Computed values

Q: What does harmonic transition-state theory on RPBE//rev-vdW-DF2 give for HCOOH(ads) → COOH(ads) + H(ads) on chd-precovered (1.9 nm⁻²) Ru(0001) (1.59 nm² cell, chd: 1,3-cyclohexadiene) (remark: any barrier to entering the layer is left out)?
A: The log10 of the reactive uptake coefficient at 300 °C, excluding site blocking by the layer is -8.6.

Q: What does harmonic transition-state theory on optB88-vdW//rev-vdW-DF2 give for the reaction ZrI3* → ZrI2* + I* on Al-terminated D023-ZrAl3(110) (remark: the same calculation in rev-vdW-DF2 missed its lab check on barriers)?
A: The lg(k_fwd/s⁻¹) at 200 °C is 10.0, the lg(k_fwd/s⁻¹) at 300 °C is 10.3, the lg(k_fwd/s⁻¹) at 400 °C is 10.6 and the log10 of the backward rate constant in site⁻¹ s⁻¹ at 300 °C and unit coverages is 7.8.

Q: What does harmonic transition-state theory on RPBE//rev-vdW-DF2 give for the reaction SiH₄* → SiH₃* + H* on Si-terminated PtSi(011) (axes b < a < c) precovered with 17.7 Pt per nm² (simulation cell of 1.58 nm² in the surface plane) (remark: a bond is so stretched that an adsorbate may be little more than its pieces; the saddle has no imaginary mode on a rigid slab)?
A: The log10 of the backward rate constant in site⁻¹ s⁻¹ at 300 °C and unit coverages is -2.7.

Task: estimate the r2SCAN result for the (001) surface of Ti2N (P42/mnm) (anti-rutile-type structure, 18.1 Å slab, relaxed in the 1×1 cell, cut between atomic planes 1.51 Å apart, with Ti and N outermost on both sides) (remark: r2SCAN probably overstates the clean faces' magnetism).
Answer: work function φ 3.62 eV

Q: What does RPBE//rev-vdW-DF2 give for HCOOH* → HCO* + OH* on CH₂CHCH₂-precovered Rh(111) (3.0 CH₂CHCH₂/nm²) (simulation cell of 1.01 nm² in the surface plane) (remark: the reactant is unbound in this method, so this means little)?
A: The intrinsic activation energy of the surface step, from the adsorbed reactant is 0.69 eV.

Q: What does RPBE//r2SCAN+rVV10 give for the reaction O-BH2* + H2O → O-BH(OH)* + H2 (co-reactant's ligand exchange; following O-H* + BH3 → O-BH2* + H2; the grafted B is bonded to one O of the surface) on α-cristobalite SiO₂(101) surface with 4.9 single silanol groups/nm² (periodic cell with a 1.63 nm² cross section) (remark: r2SCAN+rVV10 missed its lab check on barriers)?
A: The E_act (adsorbed reactants → TS) is 0.80 eV, the barrier height measured from the separated reactants is 0.33 eV and the reverse activation barrier E_a,r with respect to the adsorbed products is 1.48 eV.

Task: estimate the r2SCAN result for an O atom (bonded to 3 Ga; 2.84 Å from the defect) at an O vacancy holding one H (charge -1; as H on metal; the missing O was bonded to 2 In and 2 Ga; nearest metals In at 1.6 Å, In at 2.1 Å, Ga at 2.2 Å, Ga at 2.3 Å and Zn at 3.4 Å) in a-In–Ga–Zn–O with cation ratio In:Ga:Zn = 2:3:1 (remark: such values missed their lab check; a learned potential made the glass; metals trap two of the electrons, and in HSE06 such forms are almost never as stable as charge +1).
Answer: nuclear quadrupole coupling constant C_Q of ¹⁷O 5.66 MHz and η_Q 0.24

Task: estimate the r2SCAN result for an O atom (neighbours Ga at 1.83 Å (which has 4 O), Zn at 1.93 Å (4 O), Zn at 1.98 Å (5 O); 3.64 Å from the defect) at an O vacancy with one H 4.0 Å away (charge -1; as H on metal; the missing O was bonded to 1 In, 1 Ga and 1 Zn; the metals nearest to the vacant site are Ga at 1.4 Å, In at 1.7 Å, Zn at 2.2 Å, Zn at 3.3 Å and In at 3.5 Å) in amorphous form of InGaZnO₄ (remark: such values missed their lab check; a learned potential made the glass; metals trap two of the electrons, and in HSE06 such forms are almost never as stable as charge +1).
Answer: nuclear quadrupole coupling constant C_Q of ¹⁷O 4.47 MHz and η_Q 0.36

Q: What does PBEsol on r2SCAN geometries give for one impact of a neutral 50 eV Ar atom on hydroxylated monoclinic HfO2(-111), with 2.3 terminal OH, 2.3 bridging OH and 2.3 H2O per nm² (incident along the normal, aimed at a point 0.1 Å from the highest Hf atom, on a line that passes 1.78 Å from O 1.0 Å below the top and 0.10 Å from Hf 2.1 Å below the top, slab at 0 K) (remark: not checked against measurements; the pseudopotentials make the closest collision's repulsion too high; one trajectory, not a mean; too near zero to tell its sign)?
A: The permanent energy change of the relaxed substrate and any sputtered or scattered species at rest, referenced to the unbombarded substrate and free projectile is 0.08 eV.

Task: estimate the RPBE//rev-vdW-DF2 result for SiH₂Cl₂(ads) → SiH₂Cl(ads) + Cl(ads) on Si-terminated CoSi₂(111), PF₃-precovered at 1.8 nm⁻² (simulation cell of 1.12 nm² in the surface plane) (remark: it binds differently on the clean surface).
Answer: transition-state energy relative to that on the clean surface, both referenced to the gas phase -0.06 eV

Task: estimate the ωB97M-V/SMD//B3LYP-D4 result for the intermediate in the aqueous oxidation of the Ge-H bond of Ge(SiH3)(OH)2-H (a cluster model of SiGe) by H2O2 (3 further explicit waters, etchant at 1 mol/L, multistep oxidation; at this point: adduct).
Answer: Ge-H WBO (bond to leaving group) 0.89, intrinsic atomic orbital partial charge on the central germanium atom 0.98 e and leaving-hydrogen IAO charge -0.12 e

Task: estimate the G0W0@ωB97X-D3(BJ)//ωB97X-D3(BJ) result for gaseous AlMe2(OMe) (name: methoxodimethylaluminium).
Answer: E_B of occupied level 1 (numbered from the HOMO, degenerate levels grouped) 10.1 eV

Task: estimate the r2SCAN+rVV10 result for the reaction Si-O + NH3 → Si-NH2 + H-O of one molecule with one Si-O bond in amorphous CaMgSi₂O₆ network (at one 1.65 Å bond picked for a low product, with the attacked Si bonded to 4 O, and the leaving O to 1 Si and 2 Mg at angles of 113° and 125° to the bond, at the transition state) (remark: a learned potential made the glass).
Answer: q_Bader(attacked Si) 3.19 e, leaving O Bader charge -1.52 e, Bader effective charge of the N atom originating from the molecule -1.55 e and partial charge (Bader) on the transferred H 0.53 e

Task: estimate the HSE06 on r2SCAN geometries result for an O atom (bonded to 3 Ga at 1.85 to 1.91 Å) (the lower in coupling of 2 such) in gallium zinc oxide (amorphous, 5 Ga per 1 Zn) (quenched sample no. 5, free of defects) (remark: such values missed their lab check; a learned potential made the glass).
Answer: nuclear quadrupole coupling constant C_Q of ¹⁷O 5.88 MHz

Task: estimate the r2SCAN+rVV10 result for an S atom (bonded to 4 F, and to Ir of the surface) of intact adsorbed SF4 on Ir(111) slab with a p(2×2) array of O adatoms in threefold fcc positions (¼ monolayer) (surface coverage 0.98 nm⁻²) (remark: at best metastable, as a reacted form is lower).
Answer: length of the shortest sulfur–fluorine bond 1.57 Å, largest bonded S–F distance 1.65 Å, bond length between adsorbate S and surface Ir 2.23 Å and perpendicular height above the outermost heavy atom of the adsorbate-free substrate 1.2 Å

Task: estimate the HSE06 result for La on Hf's site next to La on Zr's site in HfZrO4 (Pc) (polar orthorhombic phase, Hf and Zr in alternate (001) planes, charge -1, spin 1/2, about C1 symmetry, nucleus: La with 8 O at 2.22 to 3.00 Å, part of the defect, 6.36 Å from the atom with the most spin) (remark: this charge is never the stable one; the defect's images may have set the spin's place; the isotropic part lacks core polarization).
Answer: principal ¹³⁹La hyperfine coupling of smallest magnitude -0.36 MHz, ¹³⁹La A-tensor principal component (intermediate in magnitude) -0.56 MHz and eigenvalue of the ¹³⁹La hyperfine interaction tensor with the largest absolute value -0.70 MHz

Task: estimate the HSE06 + one-dimensional multiphonon theory result for an antimony atom occupying a cadmium lattice site (Sb_{Cd}) in CdTe (cadmium(II) telluride) (total spin moment of 0 μB in the +1 charge state and 1 μB in the 0 charge state) (remark: one vibration describes it poorly; other routes probably dominate; such values missed their lab check badly, and real capture can be far faster).
Answer: σ_n(T = 300 K) for direct multiphonon capture of an electron at a defect of charge +1 2.3e-16 cm², σ_n(T = 150 K) for direct multiphonon capture of an electron at a defect of charge +1 4.1e-18 cm², σ_n(T = 450 K) for direct multiphonon capture of an electron at a defect of charge +1 6.9e-16 cm², electron trapping coefficient at room temperature via direct multiphonon emission, trap charge state +1 prior to capture 8.4e-09 cm³/s and local Arrhenius activation energy of the electron-capture cross-section σ_n at about 300 K, trap charge +1 before capture 0.09 eV

Q: What does B3LYP-D4/C-PCM give for the intermediate in the aqueous cleavage of the Al-O bond of AlCl2(H2O)-OAl(OH)2(H2O) (a cluster model of Al2O3) by H2O2 (keeping its O-O bond) (3 further explicit waters, etchant at 1 mol/L, a path on which the metal first binds the new group; at this point: with the bond whole and a new group other than water on the metal)?
A: The Al-O bond distance (bond to the leaving group) is 1.900 Å.

Q: What does HSE06 on r2SCAN geometries give for an In atom (bonded to 5 O at 2.02 to 2.28 Å) in indium gallium oxide (amorphous, 3 In per 1 Ga) (quenched sample no. 8, free of defects) (remark: such values missed their lab check, which had only other elements; a learned potential made the glass)?
A: The ¹¹⁵In nuclear quadrupole coupling constant (C_Q) is -266 MHz.

Task: estimate the r2SCAN result for N vacancy close to the GaN(11̄00)/SiO₂ interface (in GaN, 6.2 Å from interface 1, bonded to 4 Ga atoms) (remark: one site in one model; the same calculation in HSE06 missed its lab check).
Answer: (+1/0) charge transition level above the VBM of GaN 2.27 eV

Task: estimate the LC-ωPBE-D3(BJ)/SMD//B3LYP-D4 result for H₃PO₄-promoted Si–O hydrolysis in water of Si(CH₃)₂F-OSiH₃ (a cluster model of low-k organosilicate glass) (3 additional explicit water molecules, 1 M etchant, associative mechanism) (remark: this method missed its lab check).
Answer: ΔG‡ at 25 °C (maximum rise in G from the reactants or any prior minimum) 86.0 kJ/mol and log₁₀(k_TST/s⁻¹) per bond (25 °C, [etchant] = 1 M) -2.3

Q: What does HSE06-D3(BJ)//r2SCAN+rVV10 with a ωB97M-V cluster correction give for the etch step H(g) → H (on the site's neighbour Si), with the surface's Si-Si parted (the first reaction of H• near the Si-Si chain bond of (*Si)(*SiH)2SiH) on H/Si(110) at a coverage of one H on every top-layer Si atom (periodic slab with a lateral area of 1.25 nm²) (remark: not checked against measurements)?
A: The reaction energy ΔE_r (product relative to isolated reactants) is -0.93 eV.

Q: What does ωB97M-V/SMD//B3LYP-D4 give for the aqueous cleavage of the Si-O bond of SiF-O at a corner of the cube Si8O12, whose other corners bear H (a cluster model of SiO2) by H3PO4 (3 further explicit waters, etchant at 1 mol/L, associative path) (remark: this method missed its lab check; the change with temperature is unreliable)?
A: The ΔG‡ at 80 °C (maximum rise in G from the reactants or any prior minimum) is 88.1 kJ/mol, the log₁₀(k_TST/s⁻¹) per bond (80 °C, [etchant] = 1 M) is -0.2, the ΔG‡ at 160 °C (maximum rise in G from the reactants or any prior minimum) is 106.4 kJ/mol and the log₁₀(k_TST/s⁻¹) per bond (160 °C, [etchant] = 1 M) is 0.1.

Q: What does ωB97M-V/C-PCM//B3LYP-D4 give for the silicon nitride wet-etch step in which aqueous H₃O⁺ breaks the Si-N bond of the model cluster SiF₃-NHSi(OH)₃ by acid hydrolysis (3 additional explicit water molecules, 1 M etchant, associative mechanism) (remark: this method missed its lab check; ωB97M-V's Si-N barriers are far below those from measured etch rates)?
A: The ΔG‡ at 25 °C (maximum rise in G from the reactants or any prior minimum) is 75.1 kJ/mol and the log₁₀(k_TST/s⁻¹) per bond (25 °C, [etchant] = 1 M) is -0.4.